First-principles data

[PET-OMat-S (machine-learned potential)] orthorhombic ordered Mg0.25Hg0.75S0.25Te0.75 (Amm2) (remark: without LO-TO splitting): highest Γ-point phonon frequency = 256 cm⁻¹
[r²SCAN] orthorhombic Cs2AuAs (Cmcm), 4 GPa (remark: without LO-TO splitting): highest Γ-point phonon frequency = 224 cm⁻¹
[GGA-PBEsol] tetragonal BeZnGe2As4 (I-4), under uniaxial strain of -1% in the [110] direction (remark: without LO-TO splitting): highest Γ-point phonon frequency = 523 cm⁻¹
[HSE] rhombohedral BaIr2Ni (R-3m) (remark: without LO-TO splitting): highest Γ-point phonon frequency = 237 cm⁻¹
[GGA-PBEsol] cubic CaSc2O4 (Fd-3m) (remark: without LO-TO splitting): highest Γ-point phonon frequency = 624 cm⁻¹
[GGA-PBEsol] trigonal ordered ZnS0.25Se0.75 (P3m1), 4.5 GPa (remark: without LO-TO splitting): highest Γ-point phonon frequency = 339 cm⁻¹
[MACE-MPA-0 (machine-learned potential)] rhombohedral YSc5AlN7 (R3m), -3% strain along [1-100], no Poisson relaxation (remark: without LO-TO splitting): highest Γ-point phonon frequency = 673 cm⁻¹
[AM05] rhombohedral HgSiF6 (R-3) (remark: without LO-TO splitting): highest Γ-point phonon frequency = 711 cm⁻¹
[HISS] Ti2ZnN (P63/mmc), +2% biaxial strain in the (0001) plane (remark: without LO-TO splitting): highest Γ-point phonon frequency = 596 cm⁻¹
[GGA-PBEsol] tetragonal SrScPd2Al (I-4m2) (remark: without LO-TO splitting): highest Γ-point phonon frequency = 286 cm⁻¹
[GGA-PBEsol] rhombohedral PbGeSi3 (R3m) (remark: without LO-TO splitting): highest Γ-point phonon frequency = 446 cm⁻¹
[r²SCAN] orthorhombic GaAlNAs (Pmn21) (remark: without LO-TO splitting): highest Γ-point phonon frequency = 660 cm⁻¹